Calculated properties

With HSE06 hybrid DFT, we obtain for V6N2O in P-31m (remark: doubtful: it includes the strain energy of another functional's geometry) a formation energy of -1.0 eV/atom.

With AM05, we obtain for In2Ga5Sb7 in R3m (remark: doubtful: it includes the strain energy of another functional's geometry) a formation energy of -0.1 eV/atom.

With PET-OMat-S+D3(BJ) (machine-learned potential), we obtain for MgTiRhGa in F-43m a formation energy of -0.6 eV/atom.

Calculations on RbSnP in P3m1 with LAK yield a formation energy of -0.4 eV/atom.

Calculations on AgCuSc2S4 in I-42m with r2SCAN meta-GGA yield a formation energy of -1.3 eV/atom.

Calculations on AlGe in P-1 with HSE06 hybrid DFT (remark: doubtful: it includes the strain energy of another functional's geometry) yield a formation energy of 0.0 eV/atom.

With DFT-LDA, we obtain for ScPt7 in Fm-3m a formation energy of -0.5 eV/atom.

With r2SCAN meta-GGA, we obtain for CsSiS3 in P-1 a formation energy of -1.0 eV/atom.

With r2SCAN+SOC, we obtain for CsRbThPbS4 in P2/m a formation energy of -1.6 eV/atom.

With RPA@r2SCAN, we obtain for LiZrCu4 in F-43m a formation energy of -0.1 eV/atom.

Calculations on CdIn2SiO6 in R3 with WC yield a formation energy of -1.8 eV/atom.

With r2SCAN meta-GGA, we obtain for chalcopyrite silver aluminum sulfide in I-42d a formation energy of -0.9 eV/atom.

With HSE06 hybrid DFT, we obtain for TiMo2Pt2Al3 in P4mm a formation energy of -0.6 eV/atom.

With SCAN, we obtain for Ba2AuSb in Amm2 (remark: doubtful: it includes the strain energy of another functional's geometry) a formation energy of -1.0 eV/atom.

Calculations on V3Re2WP6 in P-31m with SevenNet-l3i5 (machine-learned potential) yield a formation energy of -0.6 eV/atom.

With SevenNet-0+D3(BJ) (machine-learned potential), we obtain for BaBeSiO4 in Cm a formation energy of -3.0 eV/atom.

With r2SCAN+D3(BJ), we obtain for CdCu6In in P-6m2 a formation energy of 0.0 eV/atom.

With r2SCAN meta-GGA, we obtain for Ti2AuB2 in Cmmm a formation energy of -0.8 eV/atom.

Calculations on AuInO2 in R-3m with WC yield a formation energy of -1.0 eV/atom.

Calculations on CoIn4 in Pm-3m with LAK (remark: doubtful: it includes the strain energy of another functional's geometry) yield a formation energy of 0.2 eV/atom.

With GGA-PBEsol, we obtain for PtRuCuAl in P42/mmc a formation energy of -0.4 eV/atom.

With WC, we obtain for Ga5B3N6As2 in P3m1 (remark: doubtful: it includes the strain energy of another functional's geometry) a formation energy of -0.2 eV/atom.

With r2SCAN meta-GGA, we obtain for SrAuGa3 in I4mm a formation energy of -0.6 eV/atom.

Calculations on In2Al3GaP4Sb2 in Cm with PET-OMat-S (machine-learned potential) yield a formation energy of -0.3 eV/atom.